At the r2SCAN+U level, DyVO3 (Pnma) shows a density of 7.77 g/cm³ and a signed distance to the hull of all other phases (positive above) of -59 meV/atom.
According to r2SCAN+rVV10, monoclinic SrTa₂O₆ (C2/c) has a density of 8.33 g/cm³ and an E_coh per atom of 7.14 eV/atom.
At the r²SCAN level, monoclinic ordered FeSe₀.₅S₁.₅ (P2₁) shows a cell volume per atom of 13.9 Å^3/atom.
At the GGA-PBEsol level, hexagonal Y₆FeTe₂ (P6̄2m) shows a maximum atomic magnetic moment μ_max of 1.07 μB, a Js of 0.02 T, a magnitude of the spin polarization at the Fermi level of 9 % and a ferromagnetic stabilization energy relative to the lowest competing magnetic order of 7 meV per magnetic atom.
At the HSE06 with spin-orbit coupling level, tetragonal CsCaBi (P4/nmm) shows a minimum direct gap minus fundamental gap from HSE06 with spin-orbit coupling of 0.12 eV and a HSE06 band gap reduction due to spin-orbit coupling of 0.42 eV.
At the the free ion's multiplets level, orthorhombic Sm₂CoGa₃ (Pmm2) shows a free-ion μ_eff of the f ion at 300 K of 1.6 μB.
At the HSE level, NaReO4 (I41/a) shows a ΔEf of -1.79 eV/atom. Experiment gives NaReO4 (I41/a) a formation enthalpy of -1.803 eV/atom (298 K).
According to HSE, Cs2BaSrI6 (C2/m) has a calculated energy gap of 4.57 eV.
According to r2SCAN+rVV10, monoclinic KVOF₃ (Cm) has a calculated smallest direct band-gap energy Eg,dir of 2.23 eV.
At the r2SCAN+rVV10 level, orthorhombic PtBr₂ (Immm) shows a density of 7.30 g/cm³ and an E_coh per atom of 3.25 eV/atom. As measured, PtBr2 (phase not stated) has a density of 6.65 g/cm³ (298 K) and a cohesive energy of 2.96 eV per atom (heats of formation).
According to r²SCAN, PbCu3O4 (Imma) has a magnetic moment per atom of 0.00 μ_B/atom.
At the r2SCAN+rVV10 level, trigonal Pt₂RhTe₄ (P3̄m1) shows a density of 10.65 g/cm³, an E_coh per atom of 4.33 eV/atom and an electronic DOS g(EF) of 0.54 per eV per atom.
At the r2SCAN+rVV10 level, orthorhombic GdFeC₂ (Amm2) shows a magnetic moment per atom of 0.00 μ_B/atom.
According to r²SCAN, cubic Cs₂NaAgCl₆ (Fm3̄m) has a ΔEf of -1.52 eV/atom.
According to r2SCAN+D4, trigonal LiAgPS₃ (P3̄1m) has a cell volume per atom of 18.5 Å^3/atom.
According to DD-r2SCANH with spin-orbit coupling, Cs2Ag2ZnP2 (C2/m) has an Eg^dir − Eg (DD-r2SCANH) of 0.00 eV.